| compound | space group | system | method | remark | result |
|---|---|---|---|---|---|
| Cu3Au-type Pt3In | - | Sb substituting for In (SbIn), 1 out of 8 | r2SCAN+D3(BJ)+SOC | - | N(E) within ~0.4 eV of E_F 0.569 states/eV per atom |
| rock-salt hafnium carbide | - | - | PBEsol+SOC | - | N(E) within ~0.4 eV of E_F 0.138 states/eV per atom |
| MgRh2Ni | I-4m2, #119 | - | optB86b-vdW | - | N(E) within ~0.4 eV of E_F 1.080 states/eV per atom |
| ordered Hf0.5Zr0.5Ga3 | P4/mmm, #123 | Al substituting for Ga (AlGa) (next to 8 Ga and 4 Hf), 1 out of 24 | BLYP | - | N(E) within ~0.4 eV of E_F 0.402 states/eV per atom |
| AgGa6Sn | P4/mmm | neutral Ga-on-Ag antisite, 32-atom cell | GGA-PBEsol | doubtful | N(E) within ~0.4 eV of E_F 0.369 states/eV per atom |
| WMo2Al | P42/mmc | Mn substituting for W, 1 in 8 | r²SCAN | - | N(E) within ~0.4 eV of E_F 0.449 states/eV per atom |
| Ba2CuWO6 | I4/mmm, #139 | neutral O vacancy (VO) (5-fold site), 30-site supercell | GGA-PBEsol | - | N(E) within ~0.4 eV of E_F 0.195 states/eV per atom; total spin moment per cell 0.010 μ_B; maximum site-projected spin moment 0.350 μ_B |
| Sr2Au3Ga | Pmm2 | neutral Au-on-Ga antisite, 24-atom cell | r²SCAN | - | N(E) within ~0.4 eV of E_F 0.473 states/eV per atom |
| cesium hexafluorocobaltate(IV) | Fm-3m, #225 | - | GGA-PBEsol | - | N(E) within ~0.4 eV of E_F 0.481 states/eV per atom; spin polarization around the Fermi energy -93.24 %; maximum site-projected spin moment 0.790 μ_B |
| hexagonal copper(I) phosphide | - | - | r²SCAN | - | N(E) within ~0.4 eV of E_F 0.130 states/eV per atom |
| SbTe5 | P2/m | neutral Te-on-Sb antisite, 48-atom cell | GGA-PBEsol | - | N(E) within ~0.4 eV of E_F 0.465 states/eV per atom |
| CoIn5 | I4/mcm | (100) surface, 10.4 Å film | WC | - | N(E) within ~0.4 eV of E_F 0.641 states/eV per atom |
| AuCu2Zn | I4/mmm, #139 | Pd substituting for Au (PdAu), 1 out of 8 | GGA-PBEsol | - | N(E) within ~0.4 eV of E_F 0.295 states/eV per atom |
| Zn3Al | I4/mmm, #139 | - | GGA-PBEsol | - | N(E) within ~0.4 eV of E_F 0.296 states/eV per atom |
| W3MoCrN5 | P3m1, #156 | - | r²SCAN | - | N(E) within ~0.4 eV of E_F 0.634 states/eV per atom |
| V2GaSi3 | Fdd2, #43 | - | r²SCAN | - | N(E) within ~0.4 eV of E_F 0.407 states/eV per atom |
| Ni3AuSn2Sb | P1, #1 | - | r2SCAN+rVV10 | - | N(E) within ~0.4 eV of E_F 0.466 states/eV per atom |
| Hf6CoSe2 | P31m, #157 | Br substituting for Se (BrSe), 1 out of 6 | GGA-PBEsol | - | N(E) within ~0.4 eV of E_F 0.634 states/eV per atom |
| chromium gallium carbide MAX phase | - | Y substituting for Cr (YCr), 1 out of 16 | AM05 | doubtful | N(E) within ~0.4 eV of E_F 0.837 states/eV per atom; spin polarization around the Fermi energy 14.86 %; total spin moment per cell 6.898 μ_B; maximum site-projected spin moment 1.268 μ_B |
| Y3Si2 | P4/mbm, #127 | neutral Si vacancy (VSi), 30-site supercell | HISS | - | N(E) within ~0.4 eV of E_F 0.623 states/eV per atom |
| Fe2GeO5 | Cmcm | - | GGA-PBEsol | - | N(E) within ~0.4 eV of E_F 0.552 states/eV per atom; spin polarization around the Fermi energy -34.63 %; maximum site-projected spin moment 3.162 μ_B |
| TaW2Mo3 | P4/mmm, #123 | Sn substituting for Ta (SnTa), 1 out of 4 | rev-vdW-DF2 | - | N(E) within ~0.4 eV of E_F 0.565 states/eV per atom |
| Zr2ZnO | Cmcm | - | r²SCAN | - | N(E) within ~0.4 eV of E_F 0.482 states/eV per atom; Voigt–Reuss–Hill shear modulus 73.61 GPa; Hill-averaged Young's modulus 189.4 GPa; Poisson's ratio from the Hill-averaged bulk and shear moduli 0.287; polycrystalline longitudinal sound velocity 5.884 km/s; aggregate shear-wave velocity V_S 3.218 km/s |
| MgHfAl2 | P4/mmm, #123 | neutral Mg vacancy (VMg), 32-site supercell | HSE03 | - | N(E) within ~0.4 eV of E_F 0.281 states/eV per atom |
| Sc4SbTe3 | Cmmm | neutral Sc interstitial, 32-atom cell | HSE12s | - | N(E) within ~0.4 eV of E_F 0.542 states/eV per atom |
| Pd10Au2InBi3 | Pmmm, #47 | - | MGGAC | doubtful | N(E) within ~0.4 eV of E_F 0.523 states/eV per atom |
| MoCr4 | I4/m, #87 | - | DFT-LDA | doubtful: the average over energy may be far from the value at the Fermi level itself, and can even change the other way | N(E) within ~0.4 eV of E_F 0.818 states/eV per atom |
| Sn5Ge7 | P-4m2, #115 | Ga substituting for Ge (GaGe) (site 4 of 4), 1 out of 14 | HSE | - | N(E) within ~0.4 eV of E_F 0.121 states/eV per atom |
| Ni5S7O | Cm, #8 | - | r²SCAN | - | N(E) within ~0.4 eV of E_F 0.568 states/eV per atom |
| Ti3Rh2NiGaAl2 | Amm2, #38 | - | HSEsol | - | N(E) within ~0.4 eV of E_F 0.217 states/eV per atom |
| Fe12B5Si | Immm, #71 | - | r2SCAN+rVV10 | - | N(E) within ~0.4 eV of E_F 0.575 states/eV per atom; spin polarization around the Fermi energy -38.04 %; maximum site-projected spin moment 2.625 μ_B |
| Nb2Cr3Si | R-3m, #166 | - | GGA-PBEsol | - | N(E) within ~0.4 eV of E_F 0.668 states/eV per atom |